Computed values

Cl on C's site next to N on C's site in 4H-SiC [P63mc] (4H polytype, charge -1, spin 1/2, on the hexagonal site of C and the hexagonal site of C, about C1 symmetry) was studied in DD-PBE0 on HSE06 geometries, where its net spin on all the C atoms equals 0.30 electrons, its net spin on all the Cl atoms equals 0.02 electrons, its net spin on all the N atoms equals 0.00 electrons and its net spin on all the Si atoms equals 0.68 electrons.